Calculations on C8H24N4O20P4 [P-1] with HSE06 hybrid DFT yield a theoretical bandgap energy of 7.01 eV. Calculations on Ra2CeAg5S6 [C2/m] with HSE06 hybrid DFT yield a theoretical bandgap energy of 2.37 eV. Experiment gives Bi2GeTe4 (R-3m) a band gap of 0.19 eV (trigonal). With GW (G0W0@r²SCAN), we obtain for Bi2GeTe4 [R-3m] a theoretical bandgap energy of 0.96 eV. With HSE06 hybrid DFT, we obtain for Nb4MoS8 [P63/mmc] a theoretical bandgap energy of 0.00 eV. With HSE06 hybrid DFT, we obtain for Na2BaFeV2O8 [C2/m] a theoretical bandgap energy of 2.19 eV. Calculations on Ba3Zn2Sb2As2 [C2/m] with HSE06 hybrid DFT yield a theoretical bandgap energy of 0.00 eV. As measured, MgMo6S8 (R-3) has a band gap of 0 eV (Chevrel, a metal, no gap). Calculations on Chevrel phase MgMo6S8 with HSE06 hybrid DFT yield a theoretical bandgap energy of 0.00 eV. Calculations on C10H12IN5O3 [P21] with HSE06 hybrid DFT yield a theoretical bandgap energy of 4.32 eV. With HSE06 hybrid DFT, we obtain for ReNClF5 [P21/m] a theoretical bandgap energy of 3.15 eV. Calculations on Cs3Dy2YTe6 [C2/m] with HSE06 hybrid DFT (remark: 4f levels left out) yield a theoretical bandgap energy of 1.90 eV. Calculations on CaPdGe [Imm2] with HSE06 hybrid DFT yield a theoretical bandgap energy of 0.00 eV. With r²SCAN+rVV10, we obtain for KBiPdCl6 [P312] a theoretical bandgap energy of 1.50 eV. Calculations on TlAgI2 [I4/mcm] with HSE06 hybrid DFT yield a theoretical bandgap energy of 2.02 eV. With HSE06 hybrid DFT, we obtain for BaNiB2O5 [P1] a theoretical bandgap energy of 4.33 eV. With HSE06 hybrid DFT, we obtain for AlH2Cl3 [Cmcm] a theoretical bandgap energy of 5.73 eV. Calculations on AmBrCl2 [Pm] with HSE06 hybrid DFT yield a theoretical bandgap energy of 2.48 eV.